Task: estimate the r2SCAN meta-GGA result for NiCl3 (nickel trichloride) (R-3c).
Answer: mean density of states in a window of roughly ±0.2 eV centred on EF 0.469 states/eV per atom, spin polarization near the Fermi level 60.87 % and highest spin moment of any atom 0.963 Bohr magnetons

Task: estimate the DFT (PBEsol) result for Sc4O (Cmce).
Answer: volume 19 Å³/atom

Task: estimate the PET-OMat-S (machine-learned potential) result for K2MnGeF6 (R-3) (-2% (0001) biaxial strain).
Answer: volume 16 Å³/atom

Q: What does WC give for FeBiTe (P21/c) (remark: doubtful: the gap is so narrow that the bands may be inverted)?
A: The direction-averaged hole mass mh (harmonic mean) is 0.652 m_0.

Task: estimate the DFT (PBEsol) result for MgZn4Se4Te (R3m).
Answer: computed bandgap energy 0.3 eV

Q: What does SCAN give for Rb2K2MgBi2 (R-3m)?
A: The direction-averaged hole mass mh (harmonic mean) is 1.349 m_0.

Task: estimate the r2SCAN meta-GGA result for MnFe3 (Pmma).
Answer: net magnetization 2.9 μB/atom

Q: What does SCAN give for MgCd3SeTe3 (P3m1) (-3.6% (0001) biaxial strain)?
A: The strong-absorption edge at α = 10 × 10⁴ cm⁻¹ is 2.806 eV, the optical reflectivity at a wavelength of 589 nm is 24.10 %, the RI at 589 nm is 2.917, the extinction coefficient at 589 nm is 0.175, the RI at 193 nm is 1.796 and the extinction coefficient at 193 nm is 2.153.

Task: estimate the r2SCAN+SOC result for NbW7 (P4/mmm).
Answer: volume 16 Å³/atom

Q: What does v2-sregTM give for Ti2Si (I4/mcm) (on the lattice of V2Si)?
A: The mean density of states in a window of roughly ±0.2 eV centred on EF is 0.464 states/eV per atom.

Q: What does BLYP give for BaSrCo4O8 (P-3) (+1.5% axial strain in the [0001] direction)?
A: The highest spin moment of any atom is 2.134 Bohr magnetons.

Q: What does PET-MAD-S 1.6 (machine-learned potential) give for IrPd2 (I4/mmm) (at a pressure of 8 GPa)?
A: The volume is 14 Å³/atom.

Q: What does DFT (PBEsol) give for RhNiPt2Al4 (Imm2) (remark: without LO-TO splitting)?
A: The ω_max(Γ) is 377 1/cm.

Task: estimate the HSE06 hybrid DFT result for ScAgHfS4 (Imma) (-3% uniaxial deformation along [010], cell otherwise fixed).
Answer: computed bandgap energy 1.6 eV

Task: estimate the CHGNet 0.3.0 (machine-learned potential) result for La3B2C2N2 (C2/m) (-0.5% (100) biaxial strain).
Answer: E(ε) − E(0) 0.304 meV atom⁻¹ and mean in-plane stress σ∥ (positive = tensile) -0.586 GPa

Q: What does MS1 give for beta-gallium(II) sulfide (P6_3/mmc) (+1.5% uniaxial deformation along [11-20], cell otherwise fixed)?
A: The direction-averaged hole mass mh (harmonic mean) is 0.574 m_0.